Simulation summary

low-density non-crystalline InGaZnO4 (mass density 4.75 g/cm³), O atom (neighbours Ga at 1.89 Å (which has 5 O), Zn at 1.97 Å (4 O), In at 2.04 Å (5 O)), defect-free, quenched sample 7, 1 eV broadening, energy scale calibrated to ZnO's measured peak by r2SCAN with half a core hole (remark: such values missed their lab check; a learned potential made the glass) -> O K-edge absorption threshold (taken at a cross-section of 0.25 Mb) 531.85 eV, O K-edge absorption centroid position in the 528–548 eV window 539.28 eV, photon energy of the 1st of 3 absorption maxima at the oxygen K edge 535.1 eV, O K-edge NEXAFS peak energy (2nd peak out of 3) 539.5 eV, photon energy at the 3rd of 3 O K-edge absorption maxima 544.5 eV
substitutional silicon defect (Si_C) near the SiO2-on-SiC interface (4H polytype, (11-20) plane), 2.0 Å into the 4H-SiC from interface 1, at a site bonded to 4 Si by DFT-HSE06 (remark: one site in one model) -> spin-only total magnetic moment of the supercell, charge state -1 1 Bohr magnetons, closest-neighbor bond length of the Si atom, to another Si, charge state -1 2.186 Å, IAO charge of the Si atom, charge state -1 -0.19 e, Hirshfeld spin moment of the C atom carrying the most spin, charge state -1 0.25 Bohr magnetons
bilayer of GaSe-type Ga2SSe (S-Ga-Ga-Se from the bottom) on GaS in AbbA CaaC stacking, sites lettered from the bottom, anions in capitals, strained to a common lattice by r2SCAN+rVV10 (remark: not checked against measurements) -> valence band edge E_v relative to the upper vacuum level (at fractional position 0.14 along the line from Γ to K) -5.912 eV, fraction of the VBM state localized on layer 1 from the bottom 53 %, fraction of the VBM state localized on layer 2 from the bottom 47 %, conduction band edge position E_c relative to the upper vacuum level, at 0.96 of the way from the zone center to M -3.584 eV, contribution of layer 1 from the bottom to the conduction band minimum 77 %, contribution of layer 2 from the bottom to the conduction band minimum 23 %
baddeleyite-type hafnium oxide, Cu–In complex (Cu(i)–In(Hf)), charge -1, spin 1/2, about C1 symmetry, nucleus: O with 1 Cu at 1.97 Å, 2 Hf at 2.07 to 2.12 Å and 1 In at 2.20 Å, 1.97 Å from the atom with the most spin by PBEsol on HSE06 geometries (remark: this charge is never the stable one) -> isotropic hyperfine interaction with the oxygen-17 nucleus -29.7 MHz, ¹⁷O dipolar hyperfine coupling T (A∥ = a_iso + 2T) -13.0 MHz, ¹⁷O C_Q -2.45 MHz, atomic spin population (Voronoi partitioning) 0.081 electrons
bare (111)-oriented aluminum surface, O atom (bonded to Ru, and to Al of the surface; one of 3 alike) of intact adsorbed RuO4, coverage 0.91 per nm² by r2SCAN+rVV10 (remark: at best metastable, as a reacted form is lower) -> O-Ru bond distance 1.87 Å, oxygen–aluminum bond distance to the surface 1.74 Å, perpendicular height above the outermost heavy atom of the adsorbate-free substrate 2.0 Å
theta-alumina (space group C2/m, monoclinic), Al vacancy (V(Al)), on the Al site with 4 O neighbours at a mean 1.77 Å, net spin 3 μB at charge 0 and 2 μB at charge -1 by HISS (remark: the spin is unsure; such barriers missed their lab check, and real ones can be far lower) -> Marcus-theory energy barrier to hole capture, initial charge -1 0.00 eV
amorphous Ga-Zn oxide (Ga:Zn = 5:1), Ga atom (with a share of the trapped electrons; neighbours O at 1.90, 1.90 and 1.96 Å; nearest metal Ga at 2.64 Å; 1.52 Å from the defect) at an O vacancy (charge 0; the missing O was bonded to 3 Ga; nearest metals Ga at 1.5 Å, Ga at 1.8 Å, Ga at 2.4 Å, Zn at 3.2 Å and Ga at 3.5 Å) by DFT-r2SCAN (remark: such values missed their lab check; a learned potential made the glass) -> ⁷¹Ga quadrupolar coupling constant C_Q -23.4 MHz, asymmetry parameter η of the electric field gradient tensor 0.45
gaseous TiCl3(OMe), name: trichloro(methoxo)titanium by G0W0@ωB97X-D3(BJ)//ωB97X-D3(BJ) (remark: not checked against measurements) -> negative of the energy of occupied level 1 relative to vacuum, counted from the highest, degenerate levels grouped 11.4 eV, negative of the energy of occupied level 2 relative to vacuum, counted from the highest, degenerate levels grouped 11.5 eV, negative of the energy of occupied level 3 relative to vacuum, counted from the highest, degenerate levels grouped 12.4 eV, negative of the energy of occupied level 4 relative to vacuum, counted from the highest, degenerate levels grouped 12.4 eV, negative of the energy of occupied level 5 relative to vacuum, counted from the highest, degenerate levels grouped 12.8 eV, negative of the energy of occupied level 6 relative to vacuum, counted from the highest, degenerate levels grouped 13.1 eV